DFT results

With DFT (r2SCAN), we obtain for a sheet of MoSTe (-2% biaxial strain in its plane) (remark: doubtful) an ionization potential (IP) of 4.6 eV.

Calculations on a sheet of Sb2S3 (uniaxially strained in-plane by -2%, normal to a shortest lattice vector) with hybrid DFT (HSE06) yield an ionization potential (IP) of 5.7 eV.

Calculations on a sheet of WSe2 (lattice parameters set to WS2 values) with DFT (LDA) yield an ionization potential (IP) of 5.2 eV.

Calculations on a sheet of As4P3Br3 with DFT-PBE (remark: doubtful) yield an ionization potential (IP) of 5.4 eV.

Calculations on a sheet of BiTeCl (uniaxially strained by -0.8% along a shortest lattice vector) with HSE06+D3(BJ) (remark: doubtful) yield an ionization potential (IP) of 6.3 eV.

With AM05, we obtain for a sheet of MoSeTe (under an in-plane biaxial strain of +2.4%) (remark: doubtful) an ionization potential (IP) of 5.6 eV.

Calculations on a sheet of CdI2 (under an in-plane biaxial strain of +1%) with DFT-PBE yield an ionization potential (IP) of 6.5 eV.

Calculations on a sheet of MoWS2Te2 with DFT (r2SCAN) (remark: doubtful) yield an ionization potential (IP) of 5.9 eV.

Calculations on a sheet of CrAsS4 (under an in-plane biaxial strain of +2.25%) with DFT (r2SCAN) (remark: not the ground state) yield an ionization potential (IP) of 6.4 eV.

Calculations on a sheet of ordered Mg0.5Cd0.5Cl2 (lattice parameters set to MgZnCl4 values) with DFT-PBE yield an ionization potential (IP) of 7.7 eV.

With DFT-PBEsol, we obtain for a sheet of SnGeSSe (under an in-plane biaxial strain of +2%) (remark: doubtful) an ionization potential (IP) of 5.0 eV.

With revTPSS, we obtain for a sheet of ZrPtSe2Te2 (under an in-plane biaxial strain of +1.5%) (remark: doubtful) an ionization potential (IP) of 5.0 eV.